DFT results

- tetragonal Ti3ReNi2 (P4/mmm, #123), under uniaxial strain of -3% in the [100] direction: HSE06 (remark: doubtful) energy relative to the unstrained structure 10.93 meV atom⁻¹
- orthorhombic Mn2Fe3 (Fmmm, #69), pressure: 6 GPa: PBEsol maximum distance from Mn to its first-shell neighbors 2.405 angstrom, volumetric strain -2.351 %
- monoclinic Sr2H4Se3S (Cm, #8): rVV10 formation energy from the elements -0.83 eV/atom
- cubic CdRhNiPb (F-43m, #216): rMS-RPBEl formation energy from the elements 0.12 eV/atom